Computed values

crystal	symmetry	theory	result
PbAsF5	P1	DFT (r2SCAN)	effective electron mass at 7° to the [1−10] direction 0.85 mₑ; effective electron mass at 14° to the [110] direction 1.9 mₑ; effective electron mass at 14° to the ab-plane normal 5.2 mₑ
BiAu7Sr2	P-4m2, #115	DFT (r2SCAN)	V/N 23.8 A^3/atom